Calculated properties

Crystal & Symmetry & Functional & Result \\
\hline
NaLiBeCl4 & Ama2 & PBE & enthalpy of formation -1.68 eV/atom \\
RbCrO$_2$ & #166 & r²SCAN+rVV10 & K$_0$ 131 GPa \\
CsLa2CuTe4 & Cmcm & r2SCAN & ρ$_{calc}$ 5.55 g/cc; atomisation energy per atom 4.18 eV/atom \\
SrCu$_4$Sb$_3$ & #123 & r2SCAN & ρ$_{calc}$ 7.00 g/cc; decomposition energy (negative if stable) 71 meV atom⁻¹; atomisation energy per atom 3.37 eV/atom; N(E$_F$) 0.30 per eV per atom \\